Mo₂Ga₂C [P6₃/mmc, #194], point defect Al(Mo), 25% Al substitution / r²SCAN+rVV10 / near-Fermi-level density of states (DOS, window half-width ≈ 0.4 eV): 0.353 states/eV per atom